SnHf2 in Cmcm
functional: r²SCAN
density of states N(E) averaged over approximately EF ± 0.4 eV: 0.550 states/eV per atom

NbMo2TiC4 in P-1
functional: r²SCAN
density of states N(E) averaged over approximately EF ± 0.4 eV: 0.290 states/eV per atom

RuCu2Al3 in P4/mmm, neutral Ru vacancy, 24-atom cell
functional: r²SCAN
remark: doubtful
density of states N(E) averaged over approximately EF ± 0.4 eV: 0.269 states/eV per atom

Pd9Y2Te in P4/mmm, Sc incorporated on the Y sublattice, 1 in 4
functional: r²SCAN
density of states N(E) averaged over approximately EF ± 0.4 eV: 0.463 states/eV per atom